DFT results

ωB97X-D3(BJ) run on gaseous TaOBr2⁺, singlet, cation of: dibromooxotantalum finished: Ta partial atomic charge (Hirshfeld) = 1.05 e, O partial atomic charge (Hirshfeld) = -0.25 e, Hirshfeld atomic charge of each Br = 0.10 e
ωB97X-D3(BJ) run on gaseous Ta(NEt2)⁻, quartet, anion of: (diethylamido)tantalum finished: Ta partial atomic charge (Hirshfeld) = -0.61 e, q_Hirshfeld(NEt2) = -0.38 e, Hirshfeld spin density on Ta = 2.89, Hirshfeld spin population of the diethylamido group = 0.10
ωB97X-D3(BJ) run on gaseous TaMeCl4, name: tetrachloro(methyl)tantalum finished: Ta partial atomic charge (Hirshfeld) = 0.63 e, Hirshfeld charge of the methyl ligand = -0.09 e, lowest net atomic charge on Cl from Hirshfeld population analysis = -0.15 e, most positive stockholder (Hirshfeld) charge of any Cl atom = -0.12 e
ωB97X-D3(BJ) run on gaseous Ta(OEt)3⁻, doublet, anion of: triethoxotantalum (remark: the ion is at best metastable) finished: Ta partial atomic charge (Hirshfeld) = 0.07 e, least positive Hirshfeld charge on one ethoxo ligand = -0.39 e, most positive Hirshfeld charge on one ethoxo ligand = -0.34 e, Hirshfeld spin density on Ta = 0.91, lowest Hirshfeld spin population on one ethoxo ligand = 0.01, highest Hirshfeld spin population on one ethoxo ligand = 0.07
ωB97X-D3(BJ) run on gaseous TaCl4(dmp)⁻, doublet, anion of: tetrachloro(3-dimethylaminopropyl)tantalum finished: Ta partial atomic charge (Hirshfeld) = 0.43 e, lowest net atomic charge on Cl from Hirshfeld population analysis = -0.32 e, most positive stockholder (Hirshfeld) charge of any Cl atom = -0.27 e, Hirshfeld charge on the 3-dimethylaminopropyl ligand = -0.24 e, Hirshfeld spin density on Ta = 0.78, lowest Hirshfeld spin population on a single Cl atom = 0.00
ωB97X-D3(BJ) run on gaseous TaO(NH2)3⁺, doublet, cation of: triamidooxotantalum finished: Ta partial atomic charge (Hirshfeld) = 0.89 e, O partial atomic charge (Hirshfeld) = -0.34 e, min. Hirshfeld charge, single NH2 ligand = 0.03 e, highest Hirshfeld charge on an NH2 ligand = 0.39 e, Hirshfeld spin density on Ta = -0.04, Hirshfeld spin density on O = 0.00
ωB97X-D3(BJ) run on gaseous Ta(OMe)3, name: trimethoxotantalum finished: Ta partial atomic charge (Hirshfeld) = 0.39 e, net charge of each methoxo ligand from Hirshfeld analysis = -0.13 e
ωB97X-D3(BJ) run on gaseous TaFCl⁻, triplet, anion of: chlorofluorotantalum (remark: a ground state's spin is unsure) finished: Ta partial atomic charge (Hirshfeld) = -0.34 e, F partial atomic charge (Hirshfeld) = -0.31 e, Cl partial atomic charge (Hirshfeld) = -0.36 e, Hirshfeld spin density on Ta = 1.99, Hirshfeld spin density on F = 0.00, Hirshfeld spin density on Cl = 0.01